First-principles data

Calculations on Ti3Sn (Cmcm) with r2SCAN yield an average volume per atom of 17.8 A^3/atom.